First-principles data

DFT (PBEsol) run on Al4P2AsSb (space group I-4, no. 82), Si on the P site (site 1 of 2), substitution level 1/8 (remark: doubtful) finished: cell spin magnetic moment = 0.332 μB, highest spin moment of any atom = 0.053 μB
DFT (LDA) run on ZrGeO4 (space group I41/a), Mn substituting for Ge, 1 in 4 finished: cell spin magnetic moment = 3 μB, highest spin moment of any atom = 2.518 μB
DFT (PBEsol) run on InAl2NAs2 (space group I-4m2, no. 119), neutral As vacancy, 30-site supercell finished: cell spin magnetic moment = 0.972 μB, highest spin moment of any atom = 0.043 μB
DFT (PBEsol) run on HfNb2TiO8 (space group C2, no. 5), neutral Nb vacancy, 36-site supercell (remark: doubtful) finished: cell spin magnetic moment = 0.000 μB
DFT (LDA) run on Ba3In2O4S2 (space group I4/mmm, no. 139), neutral S vacancy, 33-site supercell (remark: doubtful) finished: cell spin magnetic moment = 0.124 μB, highest spin moment of any atom = 0.048 μB
mBEEF run on Si8C7Ge (space group F-43m), neutral C interstitial, 64-atom cell finished: cell spin magnetic moment = 2 μB, highest spin moment of any atom = 0.382 μB
r2SCAN+D3(BJ) run on InTaO4 (indium orthotantalate) (space group C2/m, no. 12), W on the Ta site, substitution level 1/6 finished: cell spin magnetic moment = 1 μB
DFT (PBEsol) run on Cs2HfBrI5 (space group I4mm, no. 107), neutral antisite I on the Hf sublattice, 36-site supercell finished: cell spin magnetic moment = 1 μB, highest spin moment of any atom = 0.288 μB
MS-B86bl run on HfZrSSe3 (space group P3m1, no. 156), I on the S site (next to 3 Zr), substitution level 1/6 (remark: doubtful: the moment doesn't fit the electron count, so bands are partly filled on this k-mesh) finished: cell spin magnetic moment = 0.601 μB, highest spin moment of any atom = 0.112 μB
DFT (PBEsol) run on PtSe2Br2, neutral Br vacancy in a sheet, 20-site supercell finished: cell spin magnetic moment = 1 μB, highest spin moment of any atom = 0.327 μB
TPSS run on In3N2P (space group R3, no. 146), Pb on the In site (site 3 of 4), substitution level 1/12 finished: cell spin magnetic moment = 0.953 μB, highest spin moment of any atom = 0.138 μB
DFT (PBEsol) run on Ag3NbS4 (space group P-43m, no. 215), Zn on the Ag site, substitution level 1/12 finished: cell spin magnetic moment = 0.995 μB, highest spin moment of any atom = 0.226 μB
vdW-DF-cx run on CuRhSnSe4 (space group Imma, no. 74), Ti on the Rh site, substitution level 1/4 (remark: doubtful: the moment doesn't fit the electron count, so bands are partly filled on this k-mesh) finished: cell spin magnetic moment = 0.667 μB, highest spin moment of any atom = 0.605 μB
hybrid DFT (HSE06) run on KAuH3 (space group I4/mmm, no. 139), Sr on the K site, substitution level 1/8 (remark: doubtful) finished: cell spin magnetic moment = 0.000 μB, highest spin moment of any atom = 0.000 μB
LDA+U run on K2BaMnV2O8 (space group P-3m1, no. 164), neutral antisite Mn on the vanadium sublattice, 28-site supercell finished: cell spin magnetic moment = 12 μB, highest spin moment of any atom = 4.566 μB
r2SCAN+rVV10 run on melilite Sr2CoGe2O7, neutral antisite Co on the Sr sublattice, 48-site supercell finished: cell spin magnetic moment = 15 μB, highest spin moment of any atom = 2.560 μB